Computed values

Crystal; Case; Theory; Remark; Result
wurtzite GaN co-doped with Be (4.17% of cation sites) and Si (4.17% of cation sites); stress-free, one quasi-random Ga44Be2Si2N48 cell; HSE06 on r²SCAN+rVV10 geometries; this method missed its lab check; theoretical band-gap energy (counting any defect levels) 3.36 eV
Si- and Sn-codoped o-HfO2 (Pca2₁), Si at 6.25% and Sn at 6.25% of the cation sublattice; stress-free, one quasi-random Hf28Si2Sn2O64 cell; r²SCAN+rVV10; "not checked against measurements; the polar phase is strongly distorted"; theoretical band-gap energy (counting any defect levels) 4.65 eV
Ga- and P-codoped o-Hf0.5Zr0.5O2 (Pca2₁), Ga at 3.12% and P at 3.12% of the cation sublattice; stress-free, one quasi-random Hf15Zr15GaPO64 cell, uniform polarization reversal with the polar and spacer layers swapping roles; HSE06 on r²SCAN+rVV10 geometries; another path to the same state is lower; theoretical band-gap energy (at the transition state) 5.91 eV
bilayer of WSiGeN4 (N-Ge-N-W-N-Si-N from the bottom) on MoSi2N4 in AbBcBbA BcCaCcB stacking; sites lettered from the bottom, anions in capitals, strained to a common lattice; LDA; not checked against measurements; theoretical band-gap energy 1.38 eV
zinc-blende-type Zn0.67Mg0.33O alloyed with Ge, with cation-site fractions of 4.17% Ge and 4.17% compensating vacancies; stress-free, one quasi-random Zn28Mg16Ge2O48 cell; HSE06 on r²SCAN+rVV10 geometries; this method missed its lab check; theoretical band-gap energy (counting any defect levels) 2.68 eV
polar orthorhombic (Pca21) ZrO2 with Sn on 6.25% of the cation sites; clamped to the polar phase's (111) plane at +2% biaxial strain, in its own lowest orientation, one quasi-random Zr30Sn2O64 cell; HSE06 on r²SCAN+rVV10 geometries; not checked against measurements; theoretical band-gap energy (counting any defect levels) 5.36 eV
anion-substituted WZ Zn0.67Mg0.33O ([Se] = 8.33% of anions); stress-free, one quasi-random Zn32Mg16O44Se4 cell; HSE06 on r²SCAN+rVV10 geometries; this method missed its lab check; theoretical band-gap energy (counting any defect levels) 2.79 eV
antipolar orthorhombic Pbca Hf0.25Zr0.75O2 with a gadolinium cation fraction of 6.25% and a compensating oxygen-vacancy concentration of 1.56% of O sites; stress-free, one quasi-random Zr23Hf7Gd2O63 cell; r2SCAN; "not checked against measurements; 4f levels left out"; theoretical band-gap energy (counting any defect levels) 4.00 eV
antipolar orthorhombic Pbca HfO2 with a strontium cation fraction of 6.25% and a compensating oxygen-vacancy concentration of 3.12% of O sites; clamped to the polar phase's (001) plane at +2% biaxial strain, in its own lowest orientation, one quasi-random Hf30Sr2O62 cell; HSE06 on r²SCAN+rVV10 geometries; not checked against measurements; theoretical band-gap energy (counting any defect levels) 5.85 eV
wurtzite GaN co-doped with Ca (8.33% of cation sites) and Hf (8.33% of cation sites); (0001) film at +2% biaxial strain, one quasi-random Ga40Ca4Hf4N48 cell, lowest unconstrained path found for polarization reversal in 48 formula units; HSE06 on r²SCAN+rVV10 geometries; -; theoretical band-gap energy (at the transition state) 2.66 eV
wurtzite AlN co-doped with In (4.17% of cation sites) and La (4.17% of cation sites); stress-free, one quasi-random Al44In2La2N48 cell; HSE06 on r²SCAN+rVV10 geometries; this method missed its lab check; theoretical band-gap energy (counting any defect levels) 4.37 eV
(La, Na) co-doped Ruddlesden-Popper Sr4Ti3O10 (2 La and 2 Na on Sr sites per 2 formula units); lowest arrangement found, stress-free, space group Pc; r²SCAN+rVV10; "not checked against measurements; the Ruddlesden-Popper cell can't hold tilts that may lower it; its symmetry isn't settled"; theoretical band-gap energy 2.56 eV
antipolar orthorhombic (Pbca) ZrO2 with Mg on 3.12% of the cation sites and Ta on 6.25% of the cation sites; stress-free, one quasi-random Zr29Ta2MgO64 cell; HSE06 on r²SCAN+rVV10 geometries; not checked against measurements; theoretical band-gap energy (counting any defect levels) 5.17 eV
HfSe2 under SnSSe (Se-Sn-S from the bottom), AbC BaC-stacked bilayer; sites lettered from the bottom, anions in capitals, strained to a common lattice; HSE06 on r²SCAN+rVV10 geometries; not checked against measurements; theoretical band-gap energy 1.13 eV
NaCl-type GaN with 12.5% Mg and 4.17% W substitution on the cation sublattice; stress-free, one quasi-random Ga40Mg6W2N48 cell; HSE06 on r²SCAN+rVV10 geometries; this method missed its lab check; theoretical band-gap energy (counting any defect levels) 2.41 eV
Y–Gd co-doped polar o-phase ZrO2 (Pca2_1) with Y on 3.12% and Gd on 3.12% of cation sites, compensated by vacancies on 1.56% of O sites; stress-free, one quasi-random Zr30YGdO63 cell; HSE06; "not checked against measurements; 4f levels left out"; theoretical band-gap energy (counting any defect levels) 4.88 eV
antipolar orthorhombic Pbca Hf0.5Zr0.5O2 with an yttrium cation fraction of 12.5% and a compensating oxygen-vacancy concentration of 3.12% of O sites; clamped to the polar phase's (111) plane at -2% biaxial strain, in its own lowest orientation, one quasi-random Hf14Zr14Y4O62 cell; HSE06 on r²SCAN+rVV10 geometries; not checked against measurements; theoretical band-gap energy (counting any defect levels) 5.47 eV
Sc-substituted perovskite SrZrO3 (1 Sc_Zr + 1 H_i per 8 f.u.); lowest arrangement found, stress-free, space group P1; HSE06 on r²SCAN+rVV10 geometries; not checked against measurements; theoretical band-gap energy 5.32 eV
zinc-blende-type AlN alloyed with Be and Si at cation fractions of 25% and 25%, respectively; stress-free, one quasi-random Al24Be12Si12N48 cell; PBEsol; the same calculation in HSE06 missed its lab check; theoretical band-gap energy (counting any defect levels) 2.42 eV
vacancy-compensated Nd-doped Pca2₁ HfO2, Nd on 6.25% of cation sites and vacancies on 1.56% of O sites; clamped to the polar phase's (001) plane at 0% biaxial strain, in its own lowest orientation, one quasi-random Hf30Nd2O63 cell; r2SCAN; "not checked against measurements; 4f levels left out"; theoretical band-gap energy (counting any defect levels) 3.92 eV
wurtzite Al0.75Sc0.25N with Si on 6.25% of the cation sites and compensating vacancies on 2.08% of the cation sites; (0001) film at +1% biaxial strain, one quasi-random Al32Sc12Si3N48 cell, lowest unconstrained path found for polarization reversal in 48 formula units; HSE06 on r²SCAN+rVV10 geometries; -; theoretical band-gap energy (at the transition state) 4.10 eV
polar orthorhombic (Pca21) HfO2 with Y on 9.38% of the cation sites and V on 9.38% of the cation sites; stress-free, one quasi-random Hf26Y3V3O64 cell; HSE06 on r²SCAN+rVV10 geometries; not checked against measurements; theoretical band-gap energy (counting any defect levels) 3.38 eV
vacancy-compensated Sr-doped Pca2₁ Hf0.5Zr0.5O2, Sr on 3.12% of cation sites and vacancies on 1.56% of O sites; (111) film at -1% biaxial strain, one quasi-random Zr16Hf15SrO63 cell; HSE06 on r²SCAN+rVV10 geometries; not checked against measurements; theoretical band-gap energy (counting any defect levels) 5.18 eV
HfO2 (orthorhombic, Pca21, polar) with 3.12% of the anions replaced by Se; stress-free, Hf32O62Se2 cell, lowest unconstrained path found for polarization reversal in 32 formula units; HSE06 on r²SCAN+rVV10 geometries; -; theoretical band-gap energy (at the transition state) 3.53 eV